Simulation summary

Q: What does DFT (LDA) give for SnO (tin(II) oxide) (Cmc21, orthorhombic) (remark: doubtful: it relaxed to a cell whose proportions differ from the given one's by over 8%)?
A: The mean electron effective mass is 0.28 electron masses.

Q: What does DFT (LDA) give for InAl3O6 (R3)?
A: The mean electron effective mass is 0.37 electron masses.

Task: estimate the DFT-PBEsol result for Mg2Cd2CaZnS6 (Cm).
Answer: mean electron effective mass 0.21 electron masses

Q: What does PBE+U give for cesium bismuth vanadium oxide (Cs2BiVO4) (C2, monoclinic)?
A: The mean electron effective mass is 1.73 electron masses.

Q: What does optB88-vdW give for Ce2TiO6 (P-3m1) (remark: doubtful)?
A: The mean electron effective mass is 4.06 electron masses.

Q: What does GFN1-xTB (tight binding) give for AgCuCl2 (P3m1) (+3.6% biaxial strain in the (0001) plane, other dimensions held)?
A: The mean electron effective mass is 0.76 electron masses.

Task: estimate the vdW-DF-cx result for zinc tin oxide (ZnSnO2) (P4mm, tetragonal).
Answer: mean electron effective mass 0.50 electron masses

Q: What does mBJ give for indium gallium antimonide (InGa2Sb3) (Imm2, orthorhombic)?
A: The mean electron effective mass is 0.03 electron masses.

Q: What does PBE+D3(BJ) give for Al2TeSe (R3m, rhombohedral) (remark: doubtful)?
A: The mean electron effective mass is 0.39 electron masses.

Task: estimate the DFT-PBE result for Sn3HfF10 (Pmmm).
Answer: mean electron effective mass 0.43 electron masses

Q: What does DFT-PBEsol give for barium scandium tantalum oxide (Ba2ScTaO6) (Pmm2, orthorhombic) (remark: doubtful)?
A: The mean electron effective mass is 0.47 electron masses.

Task: estimate the DFT-r2SCAN result for NaBiTi2O6 (BNT) (C2/m, monoclinic).
Answer: mean electron effective mass 1.63 electron masses